Computed values

Rhodium replacing cadmium in wurtzite CdS (space group P63mc) was studied in DD-RSH-CAM (remark: less sure for a partly filled d or f shell), where its (+/0) CTL above the VBM equals 0.39 eV and its (+/0) CTL below the CBM equals 2.42 eV.
Within HISS + one-dimensional multiphonon theory with HSE06 coupling, cobalt replacing aluminum in rhombohedral LaAlO3 (net spin 0 μB at charge 0 and 1 μB at charge -1, in a metastable form at charge -1) (remark: a lower electronic state was found; a real capture probably passes through an excited state; from an extrapolated curve; such values missed their lab check badly, and real capture can be far faster) is found to have a direct nonradiative multiphonon electron capture cross section at T = 300 K, initial charge state 0 of 1.3e-18 cm².
gaseous TaMeCl4 (name: tetrachloro(methyl)tantalum) was studied in CCSD(T)//ωB97X-D3(BJ) (remark: not checked against measurements), where its IE_v equals 10.89 eV, its adiabatic IP equals 9.10 eV, its vertical electron affinity equals 1.91 eV, its AEA equals 2.21 eV and its vertical photodetachment energy of the anion equals 2.45 eV.
The band of the symmetric Ru-F stretch of F bonded to three Ru (one mode per cell) at the reacting site after the step WF6 → WF5* + F* on pristine Ru(0001) (1.0 nm² cell) was studied in PBEsol (remark: such values missed their lab check in r2SCAN+rVV10; the product may have lower forms), where its harmonic frequency equals 388 cm⁻¹.
An O atom (neighbours Ga at 1.85 Å (which has 4 O), In at 2.09 Å (6 O), In at 2.14 Å (5 O)) in a-In-Ga-O (cation ratio In:Ga = 1:2) (defect-free, quenched sample 1, 1 eV broadening, energy scale calibrated to ZnO's measured peak) was studied in r2SCAN with half a core hole (remark: not checked against measurements; a learned potential made the glass), where its oxygen K-edge photoabsorption cross section at peak 1 of 2 equals 0.84 Mb and its O K-edge absorption cross section at the 2nd of 2 peaks equals 1.18 Mb.
Within DD-RSH-CAM, Pb on Al's site in ScAl7N8 (space group Cm) (an ordered alloy, on the 2a site with 4 N neighbours at a mean 1.91 Å) is found to have a nearest-neighbor Pb-N distance (charge state +1) of 2.09 Å, a displacement of Pb from the lattice site in charge state +1 of 0.02 Å, a nearest-neighbor Pb-N distance (charge state 0) of 2.19 Å, a displacement of Pb from the lattice site in charge state 0 of 0.07 Å, a nearest-neighbor Pb-N distance (charge state -1) of 2.26 Å and a displacement of Pb from the lattice site in charge state -1 of 0.08 Å.
Sn on Si's site next to Zn on Si's site in diamond cubic Si (space group Fd-3m) (net spin 1 μB at charge -1 and 0 μB at charge -2) was studied in DD-r2SCAN + one-dimensional multiphonon theory with HSE06 coupling (remark: such values missed their lab check badly, and real capture can be far faster), where its direct nonradiative multiphonon electron capture cross section at T = 300 K, initial charge state -1 equals 1.3e-17 cm².
Within HSE06, a complex of aluminum replacing silicon and titanium replacing hafnium in HfSiO4 (space group I41/amd) (charge 0, spin 1/2, about Cs symmetry, nucleus: Si with 4 O at 1.63 Å, 3.19 Å from the atom with the most spin) is found to have a local spin population from Voronoi analysis of -0.001 electrons.
Within r2SCAN+rVV10//rev-vdW-DF2, Ni(CH2CHCH2)2 on the Al-terminated (100) surface of NiAl (remark: the same calculation in rev-vdW-DF2 missed its lab check) is found to have an E_ads (negative if bound) of -3.99 eV and a formation energy (reference species: Ni(s), CH4(g), H2(g)) of 4.08 eV.
Within r2SCAN, a Zn atom (bonded to 4 O; 3.70 Å from the defect) at interstitial H (charge -1; as H on metal; nearest metals In at 1.8 Å, Ga at 2.5 Å, Zn at 2.7 Å, In at 3.0 Å and Ga at 3.1 Å) in amorphous multicomponent oxide with In, Ga and Zn cations in a mole ratio of 3:2:1 (remark: not checked against measurements; a learned potential made the glass; usually not the lowest form at this charge; without the cell's charged background, about 0.2 eV higher per unit of positive charge; with the core hole its sign may differ) is found to have an initial-state Zn 1s core-level shift (CLS) from the mean Zn binding energy in the defect-free film of -0.03 eV and an initial-state zinc 1s core-electron binding energy minus that of the same atom without the defect of 0.03 eV.
Within G0W0@ωB97X-D3(BJ)//ωB97X-D3(BJ), gaseous PHEt (name: ethylhydridophosphorus) (remark: not checked against measurements) is found to have an electron binding energy of occupied level 1, numbered downward from the highest with degenerate levels taken together of 8.9 eV, an electron binding energy of occupied level 2, numbered downward from the highest with degenerate levels taken together of 10.1 eV, an electron binding energy of occupied level 3, numbered downward from the highest with degenerate levels taken together of 10.5 eV, an electron binding energy of occupied level 4, numbered downward from the highest with degenerate levels taken together of 12.1 eV, an electron binding energy of occupied level 5, numbered downward from the highest with degenerate levels taken together of 13.1 eV and an electron binding energy of occupied level 6, numbered downward from the highest with degenerate levels taken together of 13.5 eV.
Within RPBE on rescaled r2SCAN geometries, F bound to a monovacancy in Hf (space group P63/mmc) (vacancies in equilibrium, under 1 bar each of HF and H2, if no compound forms) (remark: not checked against measurements) is found to have a base-10 logarithm of the solid solubility of fluorine at 100 °C in atoms per matrix atom of -17.4, a base-10 logarithm of the solid solubility of fluorine at 400 °C in atoms per matrix atom of -11.2 and a base-10 logarithm of the solid solubility of fluorine at 800 °C in atoms per matrix atom of -8.3.
Vanadium replacing aluminum in alpha-Al2O3 (space group R-3c) (charge +1, spin 1/2, about C1 symmetry, nucleus: Al with 6 O at 1.83 to 2.00 Å, 2.83 Å from the atom with the most spin) was studied in DD-PBE0 on HSE06 geometries (remark: the sign means little, as η is near 1), where its ²⁷Al nuclear quadrupole coupling constant (NQCC) equals -2.09 MHz.
Within DD-PBE0 on HSE06 geometries, a complex of beryllium replacing gallium and indium replacing gallium in beta-Ga2O3 (space group C2/m) (charge 0, spin 1/2, on the Ga site with 4 O at a mean 1.84 Å and the Ga site with 6 O at a mean 2.00 Å, about C1 symmetry, nucleus: O with 1 Be at 1.61 Å and 2 Ga at 1.83 to 1.94 Å, 2.55 Å from the atom with the most spin) is found to have an isotropic ¹⁷O hyperfine constant A_iso of -7.90 MHz, an A_dip(¹⁷O) (A∥ = A_iso + 2A_dip) of -8.56 MHz, a ¹⁷O quadrupolar coupling constant C_Q of 5.30 MHz and a local spin population from Voronoi analysis of 0.047 electrons.
the breaking of the Ta-O bond in a cluster model of Ta2O5, TaO(OH)2-OTaO(OH)2, on reaction with HF2⁻ in the aqueous phase (3 further explicit waters, etchant at 1 mol/L, a path on which the metal first binds the new group) was studied in r2SCAN-D4/SMD//B3LYP-D4 (remark: this method missed its lab check; includes the metal's uptake of water; the metal may hold too few waters; forms with a further bridge, which can be much lower, were left out), where its IM3 free energy (ΔG) measured from the separate reactants at 25 °C with a new group other than water attached to the metal before bond cleavage equals -155.3 kJ/mol, its G_rel of the 4th TS (2 hydrogen transfers, 25 °C, zero at separated reactants) equals -112.1 kJ/mol, its ΔG_INT4 relative to infinitely separated reactants (bond unbroken, new group other than water bound to the metal), 25 °C equals -129.4 kJ/mol, its Gibbs free energy of the fifth transition state (Ta–O bond cleavage) relative to the separated reactants at 25 °C equals -94.5 kJ/mol and its ΔG_PC relative to isolated reactants (T = 25 °C) equals -130.4 kJ/mol.
Within r2SCAN, an ordered alloy with P on 1 of 16 Ge sites in Ge (space group Fd-3m) (neutral Ge15P cell of symmetry F-43m, in shear on (111) along [11-2], other stresses relaxed) is found to have a volumetric strain at a shear strain of 1.4% of 0.1 %, a volumetric strain at a shear strain of 3.5% of 0.1 %, a volumetric strain at a shear strain of 7% of -0.2 %, a volumetric strain at a shear strain of 10.5% of -0.6 %, a volumetric strain at a shear strain of 14% of -1.0 % and a volumetric strain at a shear strain of 17.5% of -1.3 %.